Crystal; Space group; Case; Method; Remark; Energy of substitution [eV]
rhombohedral Bi1 Sc2 Se1; R-3m, no. 166; titanium at the scandium position, 1 out of 14; r2SCAN meta-GGA; -; 1.5
tetragonal O4 Sn2 Ti1; P42/mbc, no. 135; rhodium at the titanium position, 1 out of 4; DFT-LDA; doubtful: it includes the strain energy of another functional's geometry; 6.9
rhombohedral Hf5 N6 Ti1; R32, no. 155; lead at the hafnium position (site 1 of 2), 1 out of 20; PET-OMat-S (machine-learned potential); -; 6.7
tetragonal ordered GaAs0.75Sb0.25; I-42m, no. 121; lead at the gallium position, 1 out of 20; DFT (PBEsol); -; 1.5
InAl3P4; Pm; Si substituting for Al (site 2 of 3), 1 in 12; rev-vdW-DF2; doubtful: it includes the strain energy of another functional's geometry; 2.1
orthorhombic ordered Sn0.6Ge0.4; F222, no. 22; antimony at the tin position (site 2 of 3), 1 out of 18; SOGGA; doubtful: it includes the strain energy of another functional's geometry; 0.5
orthorhombic Ge1 O4 Ti1; P21212, no. 18; gallium at the germanium position, 1 out of 8; r2SCAN meta-GGA; -; 1.3
A15 trimolybdenum silicide; -; tin at the silicon position, 1 out of 8; r2SCAN+D3(BJ)-ATM; -; 1.8
triclinic Ba1 Bi1 Cu1 Se3; P-1, no. 2; cobalt at the copper position, 1 out of 6; HSE06 hybrid DFT; doubtful: it includes the strain energy of another functional's geometry; 0.0
tetragonal Cr1 Mo2 N2 Ta1; P4mm, no. 99; niobium at the tantalum position, 1 out of 4; MS0; doubtful: it includes the strain energy of another functional's geometry; -0.1
orthorhombic Bi1 In1 O4; Cmmm, no. 65; sulfur at the oxygen position (next to 2 Bi and 1 In), 1 out of 16; optB86b-vdW; doubtful: it includes the strain energy of another functional's geometry; 2.6
tetragonal Mo7 Nb1; P4/mmm, no. 123; tungsten at the niobium position, 1 out of 4; r2SCAN meta-GGA; -; 0.4
orthorhombic Cu1 S1 Sb1; Pnma, no. 62; bismuth at the antimony position, 1 out of 8; AM05; doubtful: it includes the strain energy of another functional's geometry; 0.1
rhombohedral Ca1 H1 Sb1 Zn1; R-3m, no. 166; germanium at the antimony position, 1 out of 8; r2SCAN meta-GGA; -; 1.1
trigonal As2 Bi4 S3; P-3m1, no. 164; selenium at the sulfur position (3-fold site), 1 out of 12; PET-OMat-S+D3(BJ) (machine-learned potential); -; 0.0
monoclinic Mg1 O8 Sn3 Zn4; Pm, no. 6; fluorine at the oxygen position (site 8 of 8), 1 out of 16; r2SCAN+D3(BJ); -; 0.4
chalcopyrite zinc tin phosphide; I-42d, no. 122; molybdenum at the zinc position, 1 out of 8; DFT-LDA; doubtful: it includes the strain energy of another functional's geometry; 1.8
germanium-III; -; substitutional bismuth (site 1 of 2), 1 out of 48; HSE06 hybrid DFT; doubtful: it includes the strain energy of another functional's geometry; 1.3
hexagonal P2 Pd1 W1; P63/mmc, no. 194; arsenic at the phosphorus position, 1 out of 16; HSE06 hybrid DFT; -; 0.6
cubic ordered Mg0.75Zn0.25O; P-43m, no. 215; chlorine at the oxygen position, 1 out of 16; r2SCAN meta-GGA; -; 4.0
monoclinic Cu2 Ga2 S3 Te1; C2, no. 5; lead at the gallium position, 1 out of 8; DFT-LDA; doubtful: it includes the strain energy of another functional's geometry; 1.6
Cu3SbSe4; P-43m; Bi substituting for Se, 1 in 16; vdW-DF-cx; doubtful: it includes the strain energy of another functional's geometry; 1.1
rhombohedral Al6 C3 N2; R-3m, no. 166; platinum at the aluminum position (next to 1 C and 3 N), 1 out of 24; r2SCAN meta-GGA; -; 5.8
delafossite copper indium oxide; -; niobium at the indium position, 1 out of 7; rSCAN; doubtful: it includes the strain energy of another functional's geometry; -0.7
cubic In1 Ir1 Y4; F-43m, no. 216; palladium at the iridium position, 1 out of 4; r2SCAN meta-GGA; -; 0.3
monoclinic Ca3 Zn4; C2/m, no. 12; indium at the zinc position (8-fold site), 1 out of 20; HSE06 hybrid DFT; -; -0.5
tetragonal Ca1 Nb1 Rh1; P4/nmm, no. 129; zirconium at the calcium position, 1 out of 8; r2SCAN meta-GGA; -; 0.6
tetragonal Ag1 Ba1 Ga1 Mg2; I4mm, no. 107; lanthanum at the barium position, 1 out of 5; HSE06 hybrid DFT; -; -0.3
tetragonal Ge7 Sn5; P-4m2, no. 115; gallium at the germanium position (site 4 of 4), 1 out of 14; optB88-vdW; -; 0.0
rhombohedral Mo1 Ta6; R-3m, no. 166; tungsten at the tantalum position (next to 3 Mo and 11 Ta), 1 out of 24; MACE-MPA-0 (machine-learned potential); -; 0.0
tetragonal Ir6 Rh1 V1; P4/mmm, no. 123; niobium at the vanadium position, 1 out of 4; HSE06 hybrid DFT; -; -0.4
rhombohedral Cd5 Te6 Zn1; R3, no. 146; chlorine at the tellurium position (site 3 of 4), 1 out of 12; DFT (PBEsol); -; 0.4